DFT results

Q: What does DFT-PBEsol give for FeRh2Zn (P4/mmm)?
A: The uniaxial magnetocrystalline anisotropy constant K_u (positive for easy axis) is -0.027 MJ/m³, the element-resolved orbital moment for the most magnetic element is 0.067 μB, the Poisson's ratio from the Hill-averaged bulk and shear moduli is 0.321, the longitudinal sound speed in the polycrystalline material is 5.651 km s⁻¹, the transverse sound velocity v_t of the polycrystalline aggregate is 2.903 km s⁻¹ and the Debye temperature from elastic wave velocities is 410.9 K.

Q: What does DFT (LDA) give for MnFe2In (P4/mmm)?
A: The uniaxial magnetocrystalline anisotropy constant K_u (positive for easy axis) is 0.251 MJ/m³, the element-resolved orbital moment for the most magnetic element is 0.023 μB and the Poisson's ratio from the Hill-averaged bulk and shear moduli is 0.321.

Task: estimate the rVV10 result for NbMn2Fe (P4/mmm).
Answer: uniaxial magnetocrystalline anisotropy constant K_u (positive for easy axis) -1.284 MJ/m³, element-resolved orbital moment for the most magnetic element 0.054 μB, Poisson's ratio from the Hill-averaged bulk and shear moduli 0.336, longitudinal sound speed in the polycrystalline material 6.096 km s⁻¹, transverse sound velocity v_t of the polycrystalline aggregate 3.028 km s⁻¹ and Debye temperature from elastic wave velocities 429.1 K

Q: What does DFT-PBEsol give for Ti2FeIr (P4/mmm)?
A: The uniaxial magnetocrystalline anisotropy constant K_u (positive for easy axis) is 0.678 MJ/m³, the element-resolved orbital moment for the most magnetic element is 0.018 μB, the Poisson's ratio from the Hill-averaged bulk and shear moduli is 0.327, the longitudinal sound speed in the polycrystalline material is 5.614 km s⁻¹, the transverse sound velocity v_t of the polycrystalline aggregate is 2.845 km s⁻¹ and the Debye temperature from elastic wave velocities is 398.2 K.

Q: What does DFT (LDA) give for TaIrCo4 (F-43m) (remark: doubtful)?
A: The uniaxial magnetocrystalline anisotropy constant K_u (positive for easy axis) is 0.000 MJ/m³, the element-resolved orbital moment for the most magnetic element is 0.039 μB, the Poisson's ratio from the Hill-averaged bulk and shear moduli is 0.301, the longitudinal sound speed in the polycrystalline material is 5.630 km s⁻¹, the transverse sound velocity v_t of the polycrystalline aggregate is 3.004 km s⁻¹ and the Debye temperature from elastic wave velocities is 443.0 K.

Q: What does DFT (LDA) give for FeNiCu2 (I-4m2)?
A: The uniaxial magnetocrystalline anisotropy constant K_u (positive for easy axis) is -0.662 MJ/m³, the element-resolved orbital moment for the most magnetic element is 0.074 μB, the Poisson's ratio from the Hill-averaged bulk and shear moduli is 0.337, the longitudinal sound speed in the polycrystalline material is 5.778 km s⁻¹, the transverse sound velocity v_t of the polycrystalline aggregate is 2.866 km s⁻¹ and the Debye temperature from elastic wave velocities is 435.1 K.

Q: What does DFT (LDA) give for ReFe2Si3 (Cmmm)?
A: The uniaxial magnetocrystalline anisotropy constant K_u (positive for easy axis) is -3.623 MJ/m³, the element-resolved orbital moment for the most magnetic element is 0.033 μB, the Poisson's ratio from the Hill-averaged bulk and shear moduli is 0.289, the longitudinal sound speed in the polycrystalline material is 6.594 km s⁻¹, the transverse sound velocity v_t of the polycrystalline aggregate is 3.593 km s⁻¹ and the Debye temperature from elastic wave velocities is 499.0 K.

Task: estimate the DFT-PBEsol result for FeRh2In (Pm-3m).
Answer: uniaxial magnetocrystalline anisotropy constant K_u (positive for easy axis) 0.000 MJ/m³, element-resolved orbital moment for the most magnetic element 0.070 μB, energy relative to the ordered Fm-3m structure -8.686 meV/atom and Poisson's ratio from the Hill-averaged bulk and shear moduli 0.386

Task: estimate the rVV10 result for Mn2CoGe (P4/mmm).
Answer: uniaxial magnetocrystalline anisotropy constant K_u (positive for easy axis) 0.949 MJ/m³, element-resolved orbital moment for the most magnetic element 0.022 μB, Poisson's ratio from the Hill-averaged bulk and shear moduli 0.280, longitudinal sound speed in the polycrystalline material 6.092 km s⁻¹, transverse sound velocity v_t of the polycrystalline aggregate 3.366 km s⁻¹ and Debye temperature from elastic wave velocities 484.6 K

Q: What does DFT (LDA) give for CoCu3 (I4/mmm)?
A: The uniaxial magnetocrystalline anisotropy constant K_u (positive for easy axis) is 0.282 MJ/m³, the element-resolved orbital moment for the most magnetic element is 0.091 μB, the Poisson's ratio from the Hill-averaged bulk and shear moduli is 0.335, the longitudinal sound speed in the polycrystalline material is 5.586 km s⁻¹, the transverse sound velocity v_t of the polycrystalline aggregate is 2.781 km s⁻¹ and the Debye temperature from elastic wave velocities is 421.9 K.

Task: estimate the DFT (LDA) result for VMnIrRh (Pmmm) ((001) in-plane biaxial strain of +4.5%) (remark: doubtful).
Answer: uniaxial magnetocrystalline anisotropy constant K_u (positive for easy axis) -2.248 MJ/m³